{"formula": "elementary step WO₂I₂* + * → WO₂I* + I* on tetragonal WSi₂(112) with Si termination", "xc": "rev-vdW-DF2", "remark": "the saddle is mainly another motion than the bond's breaking", "W-I bond length in the transition state (breaking bond) [Å]": 3.01, "modulus of the imaginary harmonic frequency of the transition structure on a rigid slab [cm^-1]": 74, "net atomic Bader charges summed over the adsorbate in the transition state [e]": -2.67, "zero-point energy contribution to the forward activation barrier [eV]": -0.01}